With r2SCAN+rVV10, we obtain for FePt2In (P4/mmm, No. 123) (remark: not the ground state) a net magnetic moment μ of 0.92 μB/atom.

Calculations on Sc2AsPSe8 (C2, No. 5) with SevenNet-0+D3(BJ) (machine-learned potential) yield a lowest zone-center optical phonon frequency (negative if imaginary) of 33.42 1/cm.

Calculations on Sc2NbB6 (P6/mmm, No. 191) with TM yield a ΔEf of -0.97 eV per atom.

With r2SCAN+rVV10, we obtain for ordered ZrS1.25Se0.75 (Pm, No. 6) a lowest zone-center optical phonon frequency (negative if imaginary) of 26.44 1/cm.

With SCAN+rVV10, we obtain for TaMo3Se7Te (P3m1) (at 4.5 GPa) a density of states within about 0.4 eV of the Fermi energy of 0.228 states/eV per atom.

With BEEF-vdW, we obtain for VMn3Ge2C2 (P3m1) a net magnetic moment μ of 0.72 μB/atom.

With MS0, we obtain for PdGeF6 (R-3m, No. 166) (remark: doubtful: it relaxed to a cell whose proportions differ from the given one's by over 8%) a calculated electronic band gap of 1.88 eV.

Calculations on LuMgNO (P4/mmm, No. 123) (cell parameters taken from LuFeNO) with HSE06 (remark: without LO-TO splitting) yield a highest phonon wavenumber at q = 0 (without LO–TO splitting) of 591 1/cm.

With PBE0-1/3, we obtain for Ca6Te2S3Se (C2, No. 5) a calculated electronic band gap of 3.83 eV.

Calculations on Sc2SnSiO7 (Cm, No. 8) with r²SCAN yield a mean atomic volume of 12.9 A^3/atom.

Calculations on WMoRu4Ag2 (Amm2, No. 38) with r²SCAN yield a ΔEf of 0.37 eV per atom.

Calculations on Ba2FeAgO6 (Fm-3m, No. 225) with PBEsol (remark: not the ground state) yield a density of states within about 0.2 eV of the Fermi energy of 0.577 states/eV per atom, a spin polarisation near the Fermi level of -28.98 %, a Voigt–Reuss–Hill shear modulus of 60.59 GPa, a Young's modulus (Voigt–Reuss–Hill average) of 156.7 GPa, a maximum spin magnetic moment on a single atom of 2.330 μB and a Poisson's ratio (Voigt–Reuss–Hill average) of 0.293.

With r²SCAN, we obtain for RbMg4Sb3 (P4/mmm, No. 123) (P = 4 GPa) (remark: without LO-TO splitting) a highest phonon wavenumber at q = 0 (without LO–TO splitting) of 300 1/cm.

Calculations on Pd2AgSn (Fm-3m, No. 225) with r²SCAN yield a density of states within about 0.2 eV of the Fermi energy of 0.362 states/eV per atom and an avg. Fermi velocity vF of 9.983 10⁵ m/s.

Calculations on ordered Sr0.2Ca0.8O (C2/m, No. 12) (ε_biax = +0.8% in the (001) plane) with PBEsol yield a low-frequency dielectric constant of 18.2.

With r²SCAN, we obtain for ordered Ge0.2Si0.8C (I-4, No. 82) (remark: without LO-TO splitting) a highest phonon wavenumber at q = 0 (without LO–TO splitting) of 859 1/cm.

With MACE-MPA-0 (machine-learned potential), we obtain for CuZn3Te4 (P-43m, No. 215) (ε_biax = +2% in the (110) plane, all other strains zero) a strain energy Es of 6.750 meV atom⁻¹ and an average of the two in-plane principal stresses (tension taken as positive) of 1.798 GPa.

With HSE06+D3, we obtain for orthorhombic Sb2S3 (+1% strain applied along the [001] axis) a calculated electronic band gap of 1.88 eV. When unstrained Sb2S3 (Pnma) is measured, the band gap is 1.62 eV.

Calculations on MgPbGeO4 (Pmc21, No. 26) with PBEsol yield a calculated electronic band gap of 0.00 eV.

Calculations on PbSn (R-3m) (-3% uniaxial strain along [1-100]) with PET-OMat-S (machine-learned potential) yield a strain energy Es of 3.654 meV atom⁻¹ and a uniaxial normal stress (compression negative) of -1.018 GPa.

With r²SCAN, we obtain for TaGeSi (Cmmm) a mean atomic volume of 15.3 A^3/atom.

With vdW-DF-cx, we obtain for ordered In0.5Al0.5N (P3m1, No. 156) (+0.5% strain applied along the [0001] axis) an effective mass of electrons of 0.16 m_0.

With r²SCAN, we obtain for LiTaO3 (P-1, No. 2) a low-frequency dielectric constant of 12.9. Experimentally, LiTaO3 (R3c) has a static permittivity of 44 (single crystal, SAW substrate).

Calculations on HfZrMn4 (F-43m) (+1% uniaxial strain along [110]) with PET-OMat-S (machine-learned potential) yield a lowest zone-center optical phonon frequency (negative if imaginary) of 132.2 1/cm.

Calculations on Pd2Si (R-3m, No. 166) with PBEsol yield a ΔEf of -0.66 eV per atom. Experimentally, Pd2Si (P-62m) has a formation enthalpy of -240.2 kJ/mol.

With r²SCAN, we obtain for KAg2InCl6 (R-3) (remark: doubtful) a hole effective mass (harmonic mean over directions) of 4.004 m_0.

Calculations on Cu4SnSiS6 (Cm, No. 8) (ε_biax = -1.2% in the (001) plane) with LDA yield a strain energy Es of 2.731 meV atom⁻¹ and an average of the two in-plane principal stresses (tension taken as positive) of -2.082 GPa.

Calculations on ScRbO2 (R-3m) with PBEsol (remark: without LO-TO splitting) yield a highest phonon wavenumber at q = 0 (without LO–TO splitting) of 543 1/cm.

With MACE-MPA-0 (machine-learned potential), we obtain for MgLaSn (P4/nmm, No. 129) a mean atomic volume of 28.4 A^3/atom.

Calculations on NbMoAl6 (P4/mmm, No. 123) with r²SCAN yield a mean atomic volume of 15.3 A^3/atom.

With r2SCAN-L, we obtain for ScRhAg2 (I4/mmm) a ΔEf of -0.37 eV per atom.

Calculations on Nb4Si3GeS4 (I-42m, No. 121) (cell parameters taken from Nb4Si3GeSe4) with HSE06+D3(BJ) yield a density of states within about 0.4 eV of the Fermi energy of 0.289 states/eV per atom.